Within GGA-PBEsol, O-deficient Sn-doped monoclinic HfO2 (P21/c), 3.12% of cations replaced by Sn and 3.12% of O sites vacant without charge compensation (cell and ions relaxed to zero stress, single Hf31SnO62 SQS cell) (remark: not checked against measurements) is found to have a short lattice constant of the pseudocubic cell of 5.095 angstrom, a pseudocubic lattice parameter b_pc, with a_pc ≤ b_pc ≤ c_pc of 5.160 angstrom and a longest cell edge in the pseudocubic setting of 5.289 angstrom.
An F atom (bonded to C, and to Al of the surface) of intact adsorbed CH2F2 on amorphous Al2O3 with 7.2 OH groups/nm² (θ = 0.90 nm⁻²) was studied in r2SCAN ΔSCF on r2SCAN+rVV10 geometries (remark: not checked against measurements; one small patch, and a learned potential made the glass; the surface is metastable, as it has a lower form), where its ΔBE(F 1s) vs. F bonded to C in CH2F2(g) equals -0.15 eV, its initial-state F 1s chemical shift referenced to C-bonded F in the free CH2F2 molecule equals 1.33 eV and its final-state relaxation contribution to the F 1s chemical shift from fluorine bonded to carbon in the free CH2F2 molecule equals -1.48 eV.
Within r²SCAN, interstitial Pd in hexagonal La2O3 (P-3m1) is found to have a Bader charge of the Pd atom in charge state +4 of 1.25 e, a Bader charge of the Pd atom in charge state +3 of 0.98 e, a Bader charge of the Pd atom in charge state +2 of 0.74 e, a Bader charge of the Pd atom in charge state +1 of 0.45 e and a Bader charge of the Pd atom in charge state 0 of -0.01 e.
O adatom on free-standing monolayer WSi2N4 was studied in r2SCAN+rVV10, where its favoured charge state q for E_F in the middle of the gap equals -1 e.
Within rev-vdW-DF2, an ordered monolayer of the amine C18H39N (R-NH2 → RNH2*, R = octadecyl) on bare Mo(110) surface (coverage 4.77 molecules nm⁻², 1 per surface cell) (remark: this kind of calculation missed its lab check; such tilts were far too large) is found to have a θ_tilt of the chains (vs surface normal) of 32 °.
A full inhibitor layer of octylphosphonic acid (bound by OctPO3H2 + OH* → PC8H18O3* + H2O) on methylated amorphous SiO2 (a model of SiOCH), with 2.8 Si-CH3 and 1.4 OH per nm² (1.45 nm² cell, 0.7 molecules per nm²) was studied in r2SCAN+rVV10 (remark: another form might fill its gaps; one patch of a glass that a learned potential made; the slab may have a lower form), where its mean interatomic distance of the O-Si bonds to the surface equals 1.63 angstrom, its Bader charge of the largest adsorbed moiety of a molecule, averaged over the molecules equals -0.84 e and its dipole moment change per cell with respect to the uninhibited surface (positive end outward = positive) equals 0.15 e Å.
Within r2SCAN-D4/SMD//B3LYP-D4, Si–O bond cleavage in the silicon oxynitride cluster model Si(NH2)(OH)2-OSiH3 by HF2⁻ in aqueous solution (with 3 extra explicit water molecules and 1 M etchant, via an associative route) (remark: this method missed its lab check; the change with temperature is unreliable; probably overstates the barrier, as another protonated group would leave first) is found to have a log₁₀(k_TST/s⁻¹) per bond (80 °C, [etchant] = 1 M) of 4.4.
Within r2SCAN+rVV10, W(CO)6 adsorbed on the bare a-InGaZnO4 surface (a = amorphous) (coverage 0.86 × 10¹⁴ cm⁻², molecular state) (remark: one small patch, and a learned potential made the glass; a bond of the surface opens) is found to have a net charge of the adsorbed species by Bader partitioning of 0.26 e and a change in vacuum level on adsorption of -0.54 eV.
Within r²SCAN, a Ta_Ga center in wurtzite gallium nitride (P6_3mc, hexagonal) (total magnetic moment 0 μB for q = +2 and 1 μB for q = +1) (remark: one charge would lose its carrier to a band; such values missed their lab check) is found to have a relaxation energy in charge state +2, from the equilibrium geometry of charge state +1 of 0.61 eV, a Huang–Rhys factor for lattice relaxation after the charge-state change +1 → +2, evaluated in charge state +2 of 14, an effective vibrational energy ħΩ of the charge +2 state along the +2/+1 configuration coordinate of 39 meV, an effective vibrational energy ħΩ of the charge +1 state along the +2/+1 configuration coordinate of 34 meV and a PL FWHM (0 K, hole capture, initial charge +1) of 0.42 eV.
lithium niobate (LiNbO3) (R3c, rhombohedral) (isostructural with LiNbO3, stretched biaxially to equal strains in the (10-10) plane, thickness free to change) was studied in GGA-PBEsol, where its average biaxial true stress at 0.8% equibiaxial strain equals 1.87 GPa, its average biaxial true stress at 2% equibiaxial strain equals 4.47 GPa, its average biaxial true stress at 4% equibiaxial strain equals 8.01 GPa, its average biaxial true stress at 5% equibiaxial strain equals 9.17 GPa, its average biaxial true stress at 6% equibiaxial strain equals 9.85 GPa and its average biaxial true stress at 7.2% equibiaxial strain equals 10.0 GPa.
ordinary oxygen site in the vicinity of the interface of amorphous SiO2 on amorphous InGaZnO4 (3.0 Å into the amorphous SiO2 from interface 2, total charge +1, reaction: O-H → H on another O, sought towards the channel's middle) was studied in HSE06 + transition-state theory with a kT/h prefactor (remark: one path at one site in one model; not checked against measurements), where its log10(k_rev/s⁻¹) with zero-point energy correction at 125 °C equals 10.6 and its log10(k_rev/s⁻¹) with zero-point energy correction at 400 °C equals 11.8.
Within B3LYP-D4/C-PCM, the third transition state in the aqueous cleavage of the B-O bond of B(OH)2-OSi(OH)3 (a cluster model of borosilicate glass) by H2O2 (keeping its O-O bond) (3 further explicit waters, etchant at 1 mol/L, associative path; at this point: B-O breaks) is found to have a B–O_LG distance (LG: leaving group) of 1.868 angstrom and an imaginary frequency (absolute value) of 171 1/cm.
The reaction O-[C5H13O2Si]* + HfCl4 → O-HfCl3* + [C5H13O2Si]Cl* at a full inhibitor layer of trimethoxy(propyl)silane (bound by Si(nPr)(OMe)3 + H* → SiC5H13O2* + CH4O; 2.0 per nm²), less one molecule per cell, on amorphous TiO2 with 4.1 OH/nm² (slab cell with a surface area of 1.46 nm²) was studied in r2SCAN+rVV10 (remark: not checked against measurements; one patch of a glass that a learned potential made), where its transition-state energy relative to the separated reactants equals -0.36 eV and its activation barrier from the adsorbed state equals 1.46 eV.
Within r2SCAN on r2SCAN+rVV10 geometries, a free-standing (-111) slab of monoclinic (P21/c) HfO2 with 6 cation layers (bare, doped with 1 Ti for Hf per 44 Å² cell, dopants in the outermost cation layer) (remark: not checked against measurements) is found to have a solution energy relative to rutile TiO2 and monoclinic HfO2 of 0.056 eV per Ti and a vacuum-level offset of the doped film minus that of the undoped film (dopant-side face relative to the opposite face) of 0.15 eV.
an acac overlayer on the mixed Co/Si termination of CoSi2(110) (1.21 nm² cell, acac: acetylacetonate) was studied in optB88-vdW//rev-vdW-DF2 (remark: not checked against measurements), where its adlayer formation energy per adsorbate at 0.8 nm⁻², from CH4(g), H2O(g) and H2(g) equals 3.37 eV, its adlayer formation energy per adsorbate at 1.6 nm⁻², from CH4(g), H2O(g) and H2(g) equals 3.39 eV, its adlayer formation energy per adsorbate at 2.5 nm⁻², from CH4(g), H2O(g) and H2(g) equals 3.82 eV, its adlayer formation energy per adsorbate at 3.3 nm⁻², from CH4(g), H2O(g) and H2(g) equals 4.10 eV and its adlayer formation energy per adsorbate at 4.9 nm⁻², from CH4(g), H2O(g) and H2(g) equals 4.67 eV.
Within CCSD(T)//ωB97X-D3(BJ), the gas-phase dissociative electron attachment e⁻ + HfHF2 → HfHF + F⁻ (remark: not checked against measurements) is found to have a 0 K thermochemical threshold energy of 3.62 eV.